DFT results

Compound	Symmetry	Case	Functional	Remark	Result
tetragonal KNi₂Se₂	I4/mmm	-	MACE-MPA-0 (machine-learned potential)	-	formation energy from the elements -0.5 eV/atom
orthorhombic In₂AlP₃(010) surface	Imm2	12.2 Å film	RPBE	doubtful: it includes the strain energy of another functional's geometry	surface formation energy 0.5 J m⁻²
hexagonal WMoTe₄	P-6m2	point defect As_{Te} (next to 3 W), 1 in 16	GGA-PBE	doubtful: it includes the strain energy of another functional's geometry	substitution energy 0.6 eV
trigonal MgZnCd₄O₆	P3m1	-	MACE-MPA-0 (machine-learned potential)	-	formation energy from the elements -1.4 eV/atom
rhombohedral PbMgSeTe(11-20) surface	R3m	8.5 Å film	HSE06	-	ionization energy 5.5 eV
trigonal Ni₂Ga₃(0001) surface	P-3m1	9.9 Å film	GGA-PBEsol	doubtful: it includes the strain energy of another functional's geometry	surface formation energy 1.6 J m⁻²
trigonal AuCu₂I₃	P3m1	neutral point defect V_{I} (site 3 of 6), 36-atom cell	PBE+D3(BJ)	-	calculated widest gap in the density of states around EF 0.371 eV; calculated energy gap between occupied and unoccupied states 0.000 eV
trigonal CdZn₃S₄(11-20) surface	P3m1	5.9 Å film	PBE+D3(BJ)	-	electron affinity (EA) 3.3 eV
monoclinic Bi₃SbSeTe₅	Pm	-	PET-OMat-S+D3(BJ) (machine-learned potential)	-	Voigt–Reuss–Hill shear modulus 18.46 GPa; VRH Young's modulus 47.34 GPa
trigonal TaSi₂ (tantalum disilicide)	P3₁12	-	GGA-PBEsol	-	electronic DOS in a window of about ±0.4 eV centered on the Fermi energy 0.306 states/eV per atom
hexagonal diamond (carbon)	-	(10-11) slab, 12.5 Å film, hydrogen-capped	optB88-vdW	doubtful: it includes the strain energy of another functional's geometry	surface energy referenced to the bulk and molecular H₂ -0.649 J m⁻²
tetragonal InAlSb₂	P-4m2	-	GGA-PBE	-	calculated widest gap in the density of states around EF 0.271 eV; calculated energy gap between occupied and unoccupied states 0.271 eV